First-principles data

DFT-HSE06 predicts that Sr on La's site in rhombohedral LaAlO3 (R-3c) (in its lowest form at each charge) (remark: rough, as the host's stress is far from linear; not checked against measurements) has a pressure coefficient of the (+1/0) transition level relative to the valence band maximum of -5 meV/GPa and a d[E_C − ε(+1/0)]/dP of -4 meV/GPa.